Simulation summary

| formula | symmetry | case | method | remark | result |
|---|---|---|---|---|---|
| gaseous SiH(NMe2)2 | - | name: bis(dimethylamido)hydridosilicon | CCSD(T)//ωB97X-D3(BJ) | not checked against measurements | first vertical ionization energy 6.61 eV; adiabatic ionization energy 5.38 eV; electron affinity at the fixed neutral geometry 0.27 eV; EA (adiabatic) 1.06 eV; vertical detachment energy of the anion 1.96 eV |
| Hf3Ni4Ge4 | Immm, #71 | crystal structure from r²SCAN, cell edges a, b, c in order of increasing length | GGA-PBEsol | - | areal ballistic conductance for transport normal to the (001) plane 0.127 ×10¹⁵ S/m²; areal ballistic conductance for transport normal to the (100) plane 0.235 ×10¹⁵ S/m²; areal ballistic conductance for transport normal to the (010) plane 0.184 ×10¹⁵ S/m²; areal ballistic conductance for transport normal to the (110) plane 0.227 ×10¹⁵ S/m²; areal ballistic conductance for transport normal to the (101) plane 0.232 ×10¹⁵ S/m²; areal ballistic conductance for transport normal to the (011) plane 0.185 ×10¹⁵ S/m² |
| aqueous Si(OH)F2-OSiH3 + H2O2 reaction (Si–O cleaved, etchant O–O bond preserved, SiO2 cluster model) | - | 3 additional explicit water molecules, 1 M etchant, associative mechanism | DLPNO-CCSD(T)/CBS//B3LYP-D4 plus ωB97M-V/SMD solvation | this method missed its lab check | Gibbs free energy barrier at 25 °C (largest rise from the reactants or any preceding minimum) 79.7 kJ mol⁻¹; log₁₀(k_TST/s⁻¹) per bond (25 °C, [etchant] = 1 M) -1.2 |
| Cu | Fm-3m, #225 | coherent twin boundary on (111) | r²SCAN | rough | normal displacement across the fault (positive for expansion) 0.01 Å |
| hydroxylated wurtzite ZnO(0001), with 5.6 bridging OH per nm² | - | O atom (in C2H5O3Zn; bonded to 2 O) of the adsorbed product of the step O-ZnEt* + O3 → O-Zn(OOOEt)* (earlier: ZnEt2 binds at O-H and loses Et as C2H6), coverage 0.92 per nm² | HSE06 ΔSCF on r2SCAN+rVV10 geometries | its lab check passed, but had no case like this; the slab has an unscreened polarization field; the slab's own field lowers the top's lines by roughly 0.2 eV against the substrate's; the product may have lower forms; less sure, as electrons probably drifted into a level that the hole pulls down | binding energy E_b of the oxygen 1s level with respect to the vacuum level of the surface without adsorbates (calibrated to one measured line) 537.42 eV; O 1s relative binding energy (substrate line set to zero) 4.31 eV |
| TaN | P-6m2, #187 | free-standing 0.72 nm thick (0001) film, thickness 5 atomic layers, two Ta-terminated surfaces, plus an ordered top-side O adlayer, areal density 6.7 at./nm², T = 300 K, I ∥ [11-20] | r²SCAN | not checked against measurements; a slightly lower magnetic state may exist | width-normalized ballistic conductance 7.69 G₀/nm; area-normalized ballistic conductance 0.826 ×10¹⁵ S/m²; Sharvin conductance per unit area relative to the bulk value 23.1; ratio of electrical conductivity to that of the bulk for a common constant relaxation time 20.8 |
| In2O3 (Ia-3) with Hf on 6.25% of the In sites (1.9×10²¹ cm⁻³) | - | periodic array of neutral dopants, site beside 6 O, at the undoped r2SCAN lattice, site symmetry 2, no spin-orbit coupling | r²SCAN | the same calculation in HSE06 missed its lab check; another form is close in energy, and other methods may prefer it | band-filling shift of the absorption edge for as many electrons in the rigid bands of the dopant-free host 1.716 eV; rigid-band electron optical effective mass of the undoped host at equal carrier density 0.463 m_0; bare plasma frequency ω_p of the pristine host under rigid-band n-type doping to the same carrier density 2.38 eV |
| RbHg2 | Imma | r2SCAN structure, axes a < b < c | r2SCAN + spin-orbit coupling + Boltzmann transport with a constant mean free path | the same calculation in r2SCAN missed its lab check | apparent carrier concentration from the magnitude of the mean Hall coefficient at 295 K 2.88 ×10²² cm⁻³; μ_H(295 K) per nm of mean free path 0.929 cm²/(V s) |
| amorphous Ta2O5 with 4.7 OH per 100 Å² of surface | - | reaction O-[C4H12NSi]* + Ru(EtCp)2 → O-Ru(EtCp)* + [C4H12NSi]EtCp (Ru(EtCp)2 = bis(ethylcyclopentadienyl)ruthenium) at a full inhibitor layer of bis(dimethylamino)dimethylsilane (bound by SiMe2(NMe2)2 + H* → SiC4H12N* + C2H7N; 3.1 per nm²), less one molecule per cell,, lateral cell area 1.27 nm², under 10 Pa of gas | transition-state theory on rev-vdW-DF2//r2SCAN+rVV10 | not checked against measurements; from a constrained structure, not a true saddle; one patch of a glass that a learned potential made; the slab has a lower form; with estimated vibrations | log10[k(250 °C)/s⁻¹] for the adsorbed precursor state reacting -35.0 |
| α-cristobalite SiO2(101) surface with 4.9 single silanol groups per nm² | - | C atom (in C4H13N2OSn; bonded to 3 H and N; one of 4 alike) of the adsorbed product of the step O-Sn(NMe2)3* + H2O → O-Sn(NMe2)2(OH)* + HNMe2 (earlier: Sn(NMe2)4 binds at O-H and loses NMe2 as HNMe2), 0.61 nm⁻² coverage | r2SCAN+rVV10 | the product may have lower forms | minimum C–H bond length 1.09 Å; max. C-H bond distance 1.10 Å; C-N bond distance 1.47 Å; vertical offset Δz from the highest non-H atom of the pre-adsorption surface 1.5 Å |
| TiN/Hf0.5Zr0.5O2/TiN capacitor (polar Pca2_1 (001) film, (110) electrodes, short-circuited) | - | thickness: 8 cation planes, alloy: ordered, electrodes: TiN (B1) strained to the film, model: abrupt single-domain, P reference: cubic fluorite | LDA on r2SCAN+rVV10 geometries | the same calculation in HSE06 missed its lab check | φ_Bn at the interface where P points from the electrode into the film 1.64 eV; conduction-band offset from the electrode Fermi level (P toward the interface) 0.58 eV; hole barrier Φ_h at the interface with negative bound polarization charge 2.31 eV; p-type SBH (polarization into the interface) 3.37 eV |
| SiClF* -> SiF* + Cl* on IrSi(011) with Si termination, in the b < a < c setting | - | - | optB88-vdW//rev-vdW-DF2 | the same calculation in rev-vdW-DF2 missed its lab check | activation barrier relative to the adsorbed reactant 0.46 eV |
| BP | F-43m, #216 | twin lamella three spacings thick on (111), for the two interfaces together | r²SCAN | - | normal displacement across the fault (positive for expansion) 0.048 Å; potential energy offset for electrons across the fault, cation-face side minus anion-face side -0.092 eV |
| wurtzite AlN doped with Ca on 12.5% of cation sites and charge-compensated by vacancies on 4.17% of the N sites | - | no applied stress, one SQS realization with cell contents Al42Ca6N46 | GGA-PBEsol | - | open-circuit LA velocity along c, v_L^D 9.49 km/s |
| HfO2/nitrided SiO2 on Si(001) | - | Si atom (bonded to 3 Si at 2.38 to 2.40 Å; 0.0 Å from the defect's centre; 0.2 Å into the Si from the Si/SiO2 interface at the channel's lower face) at a Si dangling bond (backed by three Si) (charge -1; 0.2 Å into the Si from the Si/SiO2 interface at the channel's lower face) in a stack | r2SCAN ΔSCF on HSE06 geometries | atoms' shifts narrowly missed their lab check; one small model of the interface; the frozen core made Si's shifts 12% too large in test molecules | Si 2p CLS vs. the same atom with the defect absent -1.47 eV |
| elementary step TaBr5* + AlCl2* → TaBr4* + AlBrCl2* on Al-terminated Al3Ta(110) | - | - | rev-vdW-DF2 | further bonds break past the saddle | d(Ta–Br) at the transition state for the bond being cleaved 3.09 Å; length of the forming Br-Al bond in the transition state 3.09 Å; magnitude of the TS imaginary frequency with the slab atoms held fixed 58 cm-1; net atomic Bader charges summed over the adsorbate in the transition state -2.71 e; zero-point energy contribution to the forward activation barrier -0.01 eV |
| MoOCl3* → MoOCl2* + Cl* on the Mo/Si-terminated (110) surface of tetragonal MoSi2 | - | - | rev-vdW-DF2 | this method missed its lab check | activation barrier relative to the adsorbed reactant 0.38 eV; transition-state energy relative to the gas-phase reactant -4.25 eV |
| gaseous Ru(vtms)(CO)4 | - | vtms: vinyltrimethylsilane | ωB97M-V//PBE0-D3(BJ) | - | ground-state spin multiplicity 1 |
| oxygen vacancy in amorphous In–Ga–Zn–O (In:Ga:Zn = 1:1:4) | - | model 6 (156 atoms/cell) | HISS | a learned potential made the glass; not checked against measurements; corrected for the glass's own relaxation | minimax barrier for long-range diffusion starting at the lowest-energy site, charge state +2 1.99 eV |
| clean (110) surface of tungsten | - | reaction HfCp(NMe2)3 → C11H22HfN3* + H* (by C-H scission; HfCp(NMe2)3 = (cyclopentadienyl)tris(dimethylamido)hafnium) at a full inhibitor layer of butylphosphonic acid (bound by BuPO3H2 → PC4H10O3* + ½ H2; 5.4 per nm²), lateral cell area 1.48 nm², under 10 Pa of gas | transition-state theory on rev-vdW-DF2//r2SCAN+rVV10 | not checked against measurements; a surface atom is drawn up, over an unknown barrier; from a constrained structure, not a true saddle; with estimated vibrations | log10[k(250 °C)/s⁻¹] for the adsorbed precursor state reacting -89.1 |
| second intermediate species formed when an aqueous HF2⁻ ion breaks the silicon–germanium bond of the SiGe model compound Si(GeH3)(OH)2-GeH3 | - | 3 further explicit waters, etchant at 1 mol/L, associative path; at this point: with the bond broken and a new group on the center | B3LYP-D4/C-PCM | - | Si–Ge distance to the leaving group 4.795 Å; new-bond length d(Si–F) 1.628 Å; angle subtended at the central atom by the added group and the leaving group 176 ° |
| Ge dangling bond back-bonded to three Si atoms near the SiO2/relaxed Si0.75Ge0.25(001) interface | - | within Si0.75Ge0.25, 0.6 Å from interface no. 2 | HSE | one site in one model; this method missed its lab check | one third of the trace of the 73Ge hyperfine tensor A, atom with the most spin, charge state 0 -156.3 MHz |
| anatase TiO2:Ga,W (2 Ga and 1 W at Ti sites, 16-formula-unit cell) | - | lowest-energy arrangement identified, zero stress, space group P-4m2 | GGA-PBEsol | not checked against measurements | ω_min of the optical phonons at Γ (48-atom cell, nonanalytic term excluded) 64 cm-1; highest zone-centre optical phonon frequency in the 48-atom cell without LO-TO splitting 862 cm-1 |
| free-standing (100) slab of antipolar orthorhombic (Pbca) Hf0.5Zr0.5O2 with 6 cation layers | - | 10.0 x 5.2 x 5.1 Å reference cell for hkl, interleaved Hf and Zr planes, top and bottom surfaces each with 4 H2O adsorbed per 27 Å² cell | r2SCAN+rVV10 | the same calculation in HSE06 missed its lab check; some molecules are loosely bound and turn easily; sensitive to the arrangement of H; the k-mesh can miss a band edge | ionization energy from the bulk VBM averaged over both surfaces 7.94 eV |